DFT results

Crystal  Space group  System  Functional  Remark  Result
NaTaO3  R3c  (11-20) surface, 8.2 Å film  GGA-PBEsol  -  electron affinity 3.7 eV
Ge2Si5  Imm2  C substituting for Ge (site 4 of 4), 1 in 8  r²SCAN  -  substitution energy 1.3 eV
Mg2CdZnS4  R-3m  -  revPBE  -  theoretical widest gap near the Fermi level 1.516 eV; theoretical gap between filled and empty levels 1.516 eV
Ti-Al compound TiAl4  C2/m, #12  (001) surface, 10.2 Å film  GGA-PBE  -  surface energy 1.2 J/m2
MoWGeSi3  P4mm, #99  -  GGA-PBEsol  -  energy of formation -0.4 eV/atom
Sn3SeTe2  P-3m1, #164  Cl incorporated on the Se sublattice (ClSe), 1 in 4  AM05  doubtful: the moment doesn't fit the electron count, so bands are partly filled on this k-mesh  net spin moment of the cell 0.540 μB; largest spin moment on one atom 0.030 μB
TaC  -  (11-20) film, about 8 Å thick, with W for the outermost Ta  GGA-PBEsol  -  work function 4.7 eV
vanadium cobalt nickel silicide (VCo2NiSi2)  P21/m, #11  (010) surface, 7.1 Å film  GGA-PBE  -  work function 4.5 eV